When the reaction N-H* + N-Zr(NMe2)3* → (N)2Zr(NMe2)2* + HNMe2 (later ligand exchange; following N-H* + Zr(NMe2)4 → N-Zr(NMe2)3* + HNMe2; the grafted Zr is bonded to one NH and one NH2 of the surface) on β-Si3N4(0001) with NH2 at 6.0 × 10¹⁴ cm⁻² and NH at 6.0 × 10¹⁴ cm⁻² (1.50 nm² cell) is calculated with r2SCAN+rVV10 (remark: may be largely strain), the zero-point correction to ΔE_rxn to the separated products is 0.02 eV. When the reaction Al-O + HCl → Al-Cl + H-O of one molecule with one Al-O bond in amorphous HfAl2O5 (at one 1.85 Å bond picked as typical, with the attacked Al bonded to 4 O, and the leaving O to 3 Al at angles of 119° and 121° to the bond) is calculated with r2SCAN+rVV10 (remark: a learned potential made the glass; other bonds change too; the molecule falls apart with no barrier; includes a lasting rearrangement of the glass), the ΔE_ZPE for the reaction (starting from the free gas and the empty glass) is 0.16 eV.